Simulation summary

Calculations on CaPb2S4Sr (P4/nmm) with r²SCAN yield an effective hole mass m_h* along the direction of largest mass of 16.94 m₀, a splitting between the top two valence bands at the VBM of 0.17 eV and a max(⟨m_e*⟩, ⟨m_h*⟩) of 0.28 m₀.

With r²SCAN+rVV10, we obtain for Zn2Al3Sb3Se2 (Imm2) an effective hole mass m_h* along the direction of largest mass of 11.09 m₀, a hole density-of-states effective mass of 0.71 m₀, a splitting between the top two valence bands at the VBM of 0.72 eV, a smallest energy separation to the next band among states near the valence band maximum of 0.43 eV and a max(⟨m_e*⟩, ⟨m_h*⟩) of 0.30 m₀.

Calculations on O3PoSr (Pnma) with r²SCAN yield an effective hole mass m_h* along the direction of largest mass of 0.18 m₀, a splitting between the top two valence bands at the VBM of 1.25 eV, a closest approach in energy of the next band to the lowest conduction band in the vicinity of the CBM of 0.11 eV, a smallest energy separation to the next band among states near the valence band maximum of 1.13 eV, an energy separation between the CBM and the opposite-spin conduction band edge of 0.00 eV and a splitting between the spin-up and spin-down valence band maxima of 0.00 eV.

With r²SCAN+rVV10, we obtain for GeMn3S4 (I4/mmm) an effective hole mass m_h* along the direction of largest mass of 7.54 m₀, a splitting between the top two valence bands at the VBM of 1.32 eV, a closest approach in energy of the next band to the lowest conduction band in the vicinity of the CBM of 0.01 eV and a smallest energy separation to the next band among states near the valence band maximum of 1.21 eV.

Calculations on Pb3O4 (P42/mbc) with r²SCAN yield an effective hole mass m_h* along the direction of largest mass of 1.77 m₀, a splitting between the top two valence bands at the VBM of 0.00 eV, a closest approach in energy of the next band to the lowest conduction band in the vicinity of the CBM of 0.97 eV, a smallest energy separation to the next band among states near the valence band maximum of 0.00 eV, an energy separation between the CBM and the opposite-spin conduction band edge of 0.00 eV and a splitting between the spin-up and spin-down valence band maxima of 0.00 eV.

Calculations on Br2NbSe2 (P-1) with r²SCAN+rVV10 yield an effective hole mass m_h* along the direction of largest mass of 6.51 m₀, a splitting between the top two valence bands at the VBM of 1.12 eV, a closest approach in energy of the next band to the lowest conduction band in the vicinity of the CBM of 0.59 eV, a smallest energy separation to the next band among states near the valence band maximum of 0.78 eV, a conduction-band effective mass in the lightest intralayer direction of 0.62 m₀ and an in-plane m*_e,max/m*_e,min of 4.4.

With r²SCAN+rVV10, we obtain for GaGeTe (R-3m) an effective hole mass m_h* along the direction of largest mass of 0.75 m₀, a splitting between the top two valence bands at the VBM of 0.77 eV, a closest approach in energy of the next band to the lowest conduction band in the vicinity of the CBM of 0.59 eV, a smallest energy separation to the next band among states near the valence band maximum of 0.67 eV, a max(⟨m_e*⟩, ⟨m_h*⟩) of 0.23 m₀ and a contrast between the preferred directions of electrons and holes of 8.8.

With r²SCAN+rVV10, we obtain for GaSiAsS (P-6m2) an effective hole mass m_h* along the direction of largest mass of 1.76 m₀, a splitting between the top two valence bands at the VBM of 0.46 eV, a closest approach in energy of the next band to the lowest conduction band in the vicinity of the CBM of 0.26 eV, a smallest energy separation to the next band among states near the valence band maximum of 0.36 eV and an average in-plane m_h* of 1.76 m₀.

Calculations on CsInBr3 (Fm-3m) with r²SCAN+rVV10 yield an effective hole mass m_h* along the direction of largest mass of 0.51 m₀, a splitting between the top two valence bands at the VBM of 2.26 eV, a closest approach in energy of the next band to the lowest conduction band in the vicinity of the CBM of 3.49 eV and a smallest energy separation to the next band among states near the valence band maximum of 1.93 eV.

Calculations on GaLiO2 (Pna2_1) with r²SCAN yield an effective hole mass m_h* along the direction of largest mass of 4.25 m₀, a splitting between the top two valence bands at the VBM of 0.09 eV, a closest approach in energy of the next band to the lowest conduction band in the vicinity of the CBM of 3.13 eV and a smallest energy separation to the next band among states near the valence band maximum of 0.01 eV.

With r²SCAN+D4, we obtain for Br2CdSb (P-3m1) (remark: or more) an effective hole mass m_h* along the direction of largest mass of 50 m₀.

With r²SCAN+rVV10, we obtain for OsPtSb2Zr2 (P-4m2) an effective hole mass m_h* along the direction of largest mass of 0.58 m₀, a splitting between the top two valence bands at the VBM of 0.33 eV, a closest approach in energy of the next band to the lowest conduction band in the vicinity of the CBM of 0.01 eV, a smallest energy separation to the next band among states near the valence band maximum of 0.28 eV and a max(⟨m_e*⟩, ⟨m_h*⟩) of 1.08 m₀.